Formula, Symmetry, Method, Remark, "Theoretical E_CBM − E_VBM over the mesh k-points only (may exceed the true Eg, taken as 0 if below 0.1 eV) [eV]"
Ba3Mn2WO9, P6_3/mmc, PBE+U, -, 0.00
Mg2CuV2O8, P2_1/c, r2SCAN, -, 1.40
LiCu3V2F12, Cmmm, PBE+U, -, 0.00
Gd3Sm2Si10, P6/mmm, PBE+U, 4f levels left out, 0.00
GdCr2Cu4Ge6, Cmm2, PBE+U, -, 0.00
BaTb2Co2O7, C2/m, PBE+U, 4f levels left out, 0.00
Ca2Ni2Zn, C2/c, PBE, -, 0.00
Gd2La3Ir2, C2/c, PBE+U, -, 0.00
YFe8Al4, I4/mmm, PBE, -, 0.00
Li6MnNi2O6, C2/c, r2SCAN, -, 1.05
Sr2Mn6Si5, I4/mmm, PBE, -, 0.00
Sr4MnFeO6, Cc, r2SCAN, -, 0.86
Ba6Y2Co4O15, C2, r2SCAN, -, 0.72
Rb3Co2F7, Fmm2, r2SCAN, -, 0.00
Sr3IrCr2O9, C2/c, r2SCAN, -, 0.42
Bi3NiO6, P31c, PBE+U, -, 0.00
Hf4CoP, P4/mcc, PBE, -, 0.00
LiNiMnO4, Imma, r2SCAN, -, 0.23
Rb4Cr2O5, Cm, r2SCAN, -, 1.26
BaSrFeF6, Aea2, r2SCAN, -, 1.56
V5Sb3P, P6_3/mcm, PBE, -, 0.00
Na2MnNiF7, Imma, PBE+U, -, 1.49
NaNiNO4, Pnma, PBE+U, -, 1.29
NaVF4, P2_1/c, r2SCAN, -, 0.67
Tm5Co2Sb, I4/mcm, PBE, 4f levels left out, 0.00
SrFe4O7, C2/c, r2SCAN, -, 2.23
KLi6VO6, R-3m, PBE+U, -, 2.08
NaCr3F10, Fdd2, r2SCAN, -, 2.07
Cu3V2O8, P-1, r2SCAN, -, 1.04
LaFe5Ga, Pnma, PBE, -, 0.00
Rb3CoO3, P21/c, r2SCAN, -, 1.00
SrMn3Cr4O12, Im-3, r2SCAN, -, 0.00